Simulation summary

## YSbSe3 (Pnma, no. 62)
HSE06+D3 results
V/N: 27.0 Å3/atom

## monoclinic Nb6C5, He_i center
DFT-r2SCAN results
remark: with a doubt in its output
binding energy for single-He insertion: -3.35 eV

## YPt2Zn3 (P6/mmm, no. 191)
DFT-r2SCAN results
net spin moment: 0.00 μB/atom

## Hf4GaP (P4/mcc, no. 124), (211)-oriented surface
r²SCAN+rVV10 results
specific surface energy: 2.28 J m-2

## TbIrIn (P-62m), neutral In vacancy
DFT-r2SCAN results
remark: 4f moments left out
net magnetic moment of the vacancy supercell relative to the pristine supercell: 0.00 μB

## CuSn12Si16As3 (P1, no. 1)
DFT-r2SCAN results
V/N: 25.3 Å3/atom

## HfSe3 (hafnium triselenide) (P2_1/m, no. 11)
r²SCAN+D4 results
density: 7.21 g/cm^3
E_hull (compound itself excluded from the hull): -7 meV per atom

## Nb2WSe2S4 (Cm, no. 8)
r²SCAN+D4 results
density: 6.02 g/cm^3
E_hull (compound itself excluded from the hull): 36 meV per atom
Fermi-level density of states: 0.60 per eV per atom